Crystal	Space group	Case	Theory	Electron affinity [eV]
Hf3ZrSe8	C2/m	sheet, 1 layer	rev-vdW-DF2	5.20